When La2ScIn9 in P-3m1 is calculated with PBEsol, the formation enthalpy is -0.46 eV per atom.
We ran PBEsol on LiAg2As in Fm-3m and found that its formation enthalpy is -0.18 eV per atom.